Simulation summary

compound  space group  functional  computed smallest valence-to-conduction band separation at the same k-point [eV]
langasite-type Ca3Ga2Ge4O14  -  r2SCAN  3.67
Cr5O12  Pbcn, No. 60  r2SCAN+U  1.89
ReAlSi  Cmcm  r2SCAN  0.92
Ag3MgAlSiO6  P-6c2, No. 188  HSE06  2.59